Calculated properties

antiparallel bilayer of boron phosphide sliding from Ab Ba to Ab Cb stacking, sites labeled bottom to top, uppercase for anions and lowercase for cations by r2SCAN+rVV10 → in-plane lattice parameter a constrained to the monolayer value 3.199 angstrom
GaS multilayer of 4 layers with stacking sequence AbbA, CaaC, AbbA, BccB, sites labeled bottom to top, uppercase for anions and lowercase for cations by DFT-LDA (remark: not checked against measurements) → in-plane lattice parameter a constrained to the monolayer value 3.532 angstrom, Δφ (electrostatic potential in vacuum, above minus below) -23.3 mV, out-of-plane polarization P_2D (positive upward) -0.206 pC/m
a bilayer of PtSSe (Se-Pt-S from the bottom) on PtSSe (S-Pt-Se from the bottom) sliding from AbC AcB to AbC BaC stacking, sites lettered from the bottom, anions in capitals by r2SCAN+rVV10 (remark: not checked against measurements) → in-plane lattice parameter a constrained to the monolayer value 3.607 angstrom, magnitude of the vacuum-level difference across a freestanding PtSSe layer on this lattice 0.737 V, Δ(V_vac,top − V_vac,bottom) -150.6 mV, out-of-plane 2D switchable polarisation (magnitude of ΔP_z/2) 0.667 pC/m, interlayer adhesion energy 19.08 meV/Å^2, energy barrier for interlayer sliding 20.40 meV per unit cell
antiparallel bilayer of GaSe-type AlSe on PtSe2 sliding from AbC AccA to AbC BaaB stacking, site order bottom to top, uppercase = anion, coherently strained layers by DFT-LDA (remark: not checked against measurements) → a 3.687 angstrom, Δ(V_vac,top − V_vac,bottom) -116.8 mV, out-of-plane 2D switchable polarisation (magnitude of ΔP_z/2) 0.517 pC/m, E_barrier for interlayer sliding out of AbC BaaB stacking 19.35 meV per unit cell, sliding barrier per area (out of AbC BaaB stacking) 1.643 meV/Å², interlayer sliding barrier for sliding away from AbC AccA stacking 18.91 meV per unit cell
bilayer of GaSe-type GaInTe2 (Te-Ga-In-Te from the bottom) sliding from AbbA BccB to AbbA CaaC stacking, sites labeled bottom to top, uppercase for anions and lowercase for cations by optB86b-vdW (remark: not checked against measurements) → in-plane lattice parameter a constrained to the monolayer value 4.192 angstrom, Δ(V_vac,top − V_vac,bottom) 92.9 mV, out-of-plane 2D switchable polarisation (magnitude of ΔP_z/2) 0.411 pC/m